Simulation summary

compound  system  functional  remark  E<sub>min</sub> of H ions to transfer E<sub>d</sub> (any surviving defect) [eV]  E<sub>min</sub> of He ions to transfer E<sub>d</sub> (any surviving defect) [eV]  E<sub>min</sub> of B ions to transfer E<sub>d</sub> (any surviving defect) [eV]  E<sub>min</sub> of F ions to transfer E<sub>d</sub> (any surviving defect) [eV]  E<sub>min</sub> of Ar ions to transfer E<sub>d</sub> (any surviving defect) [eV]  E<sub>min</sub> of As ions to transfer E<sub>d</sub> (any surviving defect) [eV]
WSe<sub>2</sub>  W primary knock-on atom (PKA), 2H stacking, CN = 6 (Se), 150-atom cell, 0 K, cell parameters from r2SCAN+rVV10, launched about 3° from a bond line but away from the bonded atom, 42° off the nearest bond, 47° to c, miss distance 1.4 Å from the Se atom 3.9 Å in front  r2SCAN molecular dynamics  not checked against measurements; from the kinematics of one head-on collision with a free atom  1090  284  113  69.8  40.4  28.8